Simulation summary

crystal, space group, method, modulus of rigidity (Hill average) [GPa], Hill-averaged Young's modulus [GPa], elastic stiffness constant C11 [GPa], elastic stiffness constant C12 [GPa], elastic stiffness constant C13 [GPa], elastic stiffness constant C33 [GPa]
Zn2Cd3S3Te2, R3m, DFT (PBEsol), 18.69, 50.31, 81.89, 40.19, 37.41, 98.48